Calculated properties

| compound | space group | theory | calculated band gap [eV] |
|---|---|---|---|
| triclinic ZnGe2(NH3)2(CH3)2SeS3 | P1 | DFT-HSE06 | 3.6 |
| tetragonal Li2BeSiO4 | I-4 | DFT-HSE06 | 8.3 |
| hexagonal NaCrTe2 | P63mc | DFT-r2SCAN | 0.3 |
| orthorhombic K5NaHg3PbSn2 | Ama2 | HSE06 with spin-orbit coupling | 0.2 |